Simulation summary

Sc6Pt2C (space group P21/c) by r²SCAN → electrons outside the atoms per formula unit 0.61